Calculated properties

We ran HSE06-D3(BJ)//r2SCAN+rVV10 on the ligand transfer F* + Al(CH3)3 → CH3* + AlF(CH3)2, which hands CH3 to a top In atom (originally bonded to 3 O and 3 F) on fluorinated bixbyite In2O3(111), F areal density 3.4 × 10¹⁴ cm⁻² (1.78 nm² cell) (remark: not checked against measurements) and found that its adsorption energy before reaction (negative if bound) is -1.81 eV, its reaction energy (from the separated reactants to the separated products) is -0.19 eV, its reaction energy (from the separated reactants to the adsorbed products, before desorption) is -2.76 eV and its desorption energy of the gaseous product is 2.57 eV. When the reaction N-H* + HfCl4 → N-HfCl3* + HCl (first ligand exchange) on aminated monoclinic HfO2(001), with 3.8 bridging NH2 and 3.8 bridging OH per nm² (1.06 nm² cell) is calculated with RPBE//r2SCAN+rVV10 (remark: not checked against measurements), the adsorption energy before reaction (negative if bound) is -0.30 eV and the reaction energy (from the separated reactants to the separated products, at the best site found) is 0.60 eV. When the etch step (*Si)3SiH + HBr(g) → (*Si)2SiHBr + *SiH (HBr breaking the Si-Si back bond) on Si(111) terminated with one H per outermost Si atom (1.15 nm² cell) is calculated with RPBE//r2SCAN+rVV10 (remark: not checked against measurements), the adsorption energy before reaction (negative if bound) is 0.05 eV and the reaction energy (from the separated reactants to the product) is 0.54 eV. When the etch step (*Ge)2(*GeH)GeH + H2(g) → (*Ge)2GeH2 + *GeH2 (H2 breaking the Ge-Ge dimer bond) on dimerized Ge(100)-(2×1) with one terminal Ge-H bond per dimer atom (1.28 nm² cell) is calculated with rev-vdW-DF2//r2SCAN+rVV10 (remark: not checked against measurements), the adsorption energy before reaction (negative if bound) is -0.02 eV and the reaction energy (from the separated reactants to the product) is 0.08 eV. We ran RPBE//r2SCAN+rVV10 on the reaction O-Hf(OEt)3* + H2O → O-Hf(OH)(OEt)2* + EtOH (co-reactant's ligand exchange; following O-H* + Hf(OEt)4 → O-Hf(OEt)3* + EtOH; the grafted Hf is bonded to one O and one OH of the surface) on α-cristobalite SiO2(101) with 4.9 single silanols per nm² (1.63 nm² cell) (remark: not checked against measurements) and found that its adsorption energy before reaction (negative if bound) is -0.40 eV, its reaction energy (from the separated reactants to the separated products) is -0.11 eV, its reaction energy (from the separated reactants to the separated products, at the best site found) is -0.19 eV, its reaction energy (from the separated reactants to the adsorbed products, before desorption) is -0.32 eV and its desorption energy of the gaseous product is 0.21 eV. We ran r2SCAN+rVV10 on the etch step HF(g) → F (on 1 Ti) + H (on 1 Si) (HF breaking its H-F bond) on bare C54-TiSi2(001) (1.57 nm² cell) (remark: not checked against measurements; the surface is metastable, as it has a lower form) and found that its adsorption energy before reaction (negative if bound) is -0.73 eV and its reaction energy (from the separated reactants to the product) is -2.19 eV. We ran RPBE//r2SCAN+rVV10 on the reaction SiH2(g) + H* → SiH3* (insertion in a surface bond) at a surface Si atom at a step's edge on H-covered 4H-SiC(000-1) with bilayer steps (2.62 nm² cell) (remark: not checked against measurements; a structure isn't fully relaxed) and found that its adsorption energy before reaction (negative if bound) is -0.64 eV and its reaction energy (from the separated reactants to the product) is -1.96 eV. We ran RPBE//r2SCAN+rVV10 on the ligand transfer F* + HCl → Cl* + HF, which hands Cl to a top Hf atom (originally bonded to 6 F) on HfF4(100) (1.52 nm² cell) (remark: not checked against measurements) and found that its adsorption energy before reaction (negative if bound) is 0.15 eV, its reaction energy (from the separated reactants to the separated products) is 0.36 eV, its reaction energy (from the separated reactants to the adsorbed products, before desorption) is 0.42 eV and its desorption energy of the gaseous product is -0.07 eV. When the etch step (*N)2(*NH)SiCl + HF(g) → (*N)2(*NH)SiF + HCl(g) (HF replacing Cl) on β-Si3N4(0001) with 6.0 Cl and 6.0 NH per nm² (1.50 nm² cell) is calculated with HSE06-D3(BJ)//r2SCAN+rVV10 with a ωB97M-V cluster correction (remark: not checked against measurements), the adsorption energy before reaction (negative if bound) is -0.15 eV, the reaction energy (from the separated reactants to the separated products) is -0.53 eV, the reaction energy (from the separated reactants to the adsorbed products, before desorption) is -0.76 eV and the desorption energy of the gaseous product is 0.23 eV. When the ligand transfer Cl* + CF3COOH → CF3COO* + HCl, which hands CF3COO to a top Ni atom (originally bonded to 5 Cl) on (10-14) surface of NiCl2 (1.44 nm² cell) is calculated with r2SCAN+rVV10 (remark: not checked against measurements), the adsorption energy before reaction (negative if bound) is -0.98 eV, the reaction energy (from the separated reactants to the separated products) is 0.52 eV, the reaction energy (from the separated reactants to the adsorbed products, before desorption) is -0.04 eV, the desorption energy of the gaseous product is 0.56 eV and the reaction energy (from the separated reactants to the separated products, in the surface's lowest form found) is 0.26 eV. We ran r2SCAN+rVV10 on the etch step *Al + *OH + HF(g) → *Al-F + H2O(g) (HF turning OH into H2O) on AlN(0001) with a mixed termination of 75% Al–OH and 25% Al–H2O (1.00 nm² cell) (remark: not checked against measurements; other bonds change too; the polar slab has an unscreened field; the surface is metastable, as it has a lower form) and found that its adsorption energy before reaction (negative if bound) is -0.89 eV. When the reaction GeH4(g) → GeH3* + H* (dissociative adsorption; GeH3 goes to the Ga atom and H to the N atom) at two bonded surface atoms (bare Ga and bare N) on bare (11-20) face of GaN (1.14 nm² cell) is calculated with HSE06-D3(BJ)//r2SCAN+rVV10 (remark: not checked against measurements), the adsorption energy before reaction (negative if bound) is -0.62 eV and the reaction energy (from the separated reactants to the product) is -1.88 eV. When the reaction O-H* + SiH2(NEt2)2 → O-SiH2(NEt2)* + HNEt2 (first ligand exchange) on hydroxylated monoclinic ZrO2(-111), with 4.5 bridging OH per nm² (1.33 nm² cell) is calculated with ωB97M-V//r2SCAN+rVV10 (remark: not checked against measurements), the adsorption energy before reaction (negative if bound) is -2.01 eV, the reaction energy (from the separated reactants to the separated products) is -0.60 eV and the reaction energy (from the separated reactants to the separated products, at the best site found) is -1.47 eV. When the reaction AsH3(g) → AsH2* + H* (dissociative adsorption; AsH2 goes to the Ga atom and H to the As atom) at two top atoms that surface each other across a trough (bare Ga and bare As) on clean GaAs(110) (1.35 nm² cell) is calculated with ωB97M-V//r2SCAN+rVV10 (remark: not checked against measurements), the adsorption energy before reaction (negative if bound) is -0.67 eV and the reaction energy (from the separated reactants to the product) is -0.42 eV. When the etch step (*Ge)2(*GeH)SiF + HF(g) → (*Ge)(*GeH)SiF2 + *GeH (HF breaking the Si-Ge back bond) on (100)-oriented Si0.5Ge0.5 with a 2×1 surface whose dimer atoms each carry one H (at the Si that starts bonded to F at 1.61, Ge at 2.38, Ge at 2.39 and Ge at 2.45 Å, whose 2.39 Å bond breaks, 1.22 nm² cell) is calculated with HSE06-D3(BJ)//r2SCAN+rVV10 with a ωB97M-V cluster correction (remark: not checked against measurements; one random arrangement of the alloy), the adsorption energy before reaction (negative if bound) is -0.34 eV and the reaction energy (from the separated reactants to the product) is -0.80 eV. We ran ωB97M-V//r2SCAN+rVV10 on the reaction MoO2Cl2 → MoO2Cl* + Cl* (dissociative adsorption) on bare rutile TiO2(110) (1.15 nm² cell) (remark: not checked against measurements; sensitive to the slab's thickness) and found that its adsorption energy before reaction (negative if bound) is -1.38 eV, its reaction energy (from the separated reactants to the product) is -2.00 eV and its reaction energy (from the separated reactants to the product, at the best site found) is -2.49 eV. When the ligand transfer O* + NbF5 → O-NbF4* + F*, which hands F to a top Cu atom (originally bonded to 3 O) on clean CuO(111) surface (1.39 nm² cell) is calculated with rev-vdW-DF2//r2SCAN+rVV10 (remark: not checked against measurements; its electronic state is in doubt; r2SCAN+rVV10 distorts this crystal's cell), the adsorption energy before reaction (negative if bound) is -1.42 eV and the reaction energy (from the separated reactants to the product) is -1.02 eV. When the reaction B2H6(g) → BH3* + BH3(g) (dissociative adsorption) at the two atoms of one dimer (bare Si and bare Si) on Si(001)-(2×1) with spectator H adatoms and a single Sb atom buried directly below the reaction site (2.36 nm² cell) is calculated with rev-vdW-DF2//r2SCAN+rVV10 (remark: not checked against measurements), the adsorption energy before reaction (negative if bound) is -0.25 eV and the reaction energy (from the separated reactants to the separated products) is 0.90 eV. When the ligand transfer Cl* + HCOOH → HCOO* + HCl, which hands HCOO to a top Mg atom (originally bonded to 5 Cl) on MgCl2(10-14) (1.56 nm² cell) is calculated with r2SCAN+rVV10 (remark: not checked against measurements), the adsorption energy before reaction (negative if bound) is -1.09 eV, the reaction energy (from the separated reactants to the separated products) is 0.00 eV, the reaction energy (from the separated reactants to the adsorbed products, before desorption) is -0.38 eV, the desorption energy of the gaseous product is 0.38 eV and the reaction energy (from the separated reactants to the separated products, in the surface's lowest form found) is -0.17 eV. When the reaction O-H* + ZnCl2 → O-ZnCl* + HCl (first ligand exchange) on hydroxylated rutile SnO2(110) with 4.7 on-top OH and 4.7 bridging OH per square nanometre (1.29 nm² cell) is calculated with HSE06-D3(BJ)//r2SCAN+rVV10 (remark: not checked against measurements; sensitive to the slab's thickness), the adsorption energy before reaction (negative if bound) is -1.70 eV, the reaction energy (from the separated reactants to the separated products) is -0.17 eV, the reaction energy (from the separated reactants to the adsorbed products, before desorption) is -0.68 eV and the desorption energy of the gaseous product is 0.51 eV.